r2SCAN gives an SnS-type monolayer of SnSiS2 (Si and S above, Sn and S below) (relaxed from a polar start) (remark: not checked against measurements; another form is lower than the polar one) an in-plane lattice constant along armchair of 4.843 Å, a length of the zigzag lattice vector of 3.560 Å, a height difference h between the uppermost and lowermost atomic planes of 2.71 Å, a polar displacement of the metal atoms along the armchair direction of 0.776 Å, an in-plane polarization P_2D of 546 pC/m and an out-of-plane electrostatic potential difference Δφ, vacuum above minus below of -1.125 V. LDA predicts that a SnS-type SnGeSeTe monolayer with Ge and Se on top and Sn and Te on the bottom (initialized with a polar distortion and relaxed) (remark: not checked against measurements; another form is lower than the polar one) has an in-plane lattice constant along armchair of 4.467 Å, a length of the zigzag lattice vector of 4.147 Å, a height difference h between the uppermost and lowermost atomic planes of 2.80 Å, a polar displacement of the metal atoms along the armchair direction of 0.344 Å and an out-of-plane electrostatic potential difference Δφ, vacuum above minus below of -0.353 V.